compound & space group & case & functional & remark & work function Φ [eV] \\
\hline
Ni7Cu3 & C2/m & (110) surface, 10.1 Å film & r2SCAN+rVV10 & - & 4.74 \\
Ga8Co2Mn(110) surface & Cmmm & film thickness 19.2 Å & r²SCAN & doubtful & 4.47 \\
InAuCo(11-20) surface & P3m1 & film thickness 4.4 Å & HSEsol & - & 4.47 \\
AgAuMg2Ba(100) surface & I4mm & film thickness 6.7 Å & r2SCAN+SOC & - & 3.25 \\
Mn2Fe3Al4 & P-3m1 & (10-10) surface, 7.1 Å film & PBEsol+SOC & - & 4.20 \\
AgTi2Zr3(110) surface & P4/mmm & film thickness 10.8 Å & HSE06 & - & 3.85 \\
Pd6AuIn8 & R-3 & (11-20) surface, 7.8 Å film & r²SCAN & - & 4.44 \\
Ga3PtSr3Ge2(10-10) surface & P-62m & film thickness 12.4 Å & HSE06 & - & 2.70 \\